We ran HSE06 hybrid DFT on La4FeNiO8 [C2/m] and found that its net moment is 0.29 μB/atom.
We ran LDA+U on Rb2CdNiF6 [Fm-3m] (remark: not the ground state) and found that its net moment is 0.20 μB/atom.
We ran r2SCAN meta-GGA on the (110) surface plane of Fe4Pt3Ni [P4/mmm] (5.6 Å film) and found that its net moment is 1.84 μB/atom.
We ran DFT (PBEsol) on the (100) surface plane of Fe3Pt [I4/mmm] (7.3 Å film) and found that its net moment is 2.20 μB/atom.
When the (110) surface of CoPt2Cu [P4/mmm] (3.8 Å film) is calculated with HLE17, the net moment is 0.61 μB/atom.
We ran DFT-LDA on Ni2Pd2CuAg [P-1] and found that its net moment is 0.23 μB/atom.
When Mn3InGaAl [Pm] is calculated with r2SCAN meta-GGA, the net moment is 1.69 μB/atom.
When the (101) surface plane of Mn2FeAl3 [P4/mmm] (5.4 Å film) is calculated with r2SCAN meta-GGA, the net moment is 1.50 μB/atom.
When the (001) surface plane of NaRuBi2O6 [P2_1/c] (4.0 Å film) is calculated with DFT (PBEsol) (remark: not the ground state), the net moment is 0.28 μB/atom.
When the (001) surface plane of SrMoF6 [Fm-3m] (13.0 Å film) is calculated with DFT (PBEsol), the net moment is 0.25 μB/atom.
When CaMnRuP2 [F222] is calculated with SOGGA11, the net moment is 0.12 μB/atom.
We ran HSEsol on BaSr2RhO5 [Immm] and found that its net moment is 0.11 μB/atom.